Computed values

With DFT-PBE, we obtain for Li4AgInPb2 (space group R-3m) a computed band gap of 0.0 eV.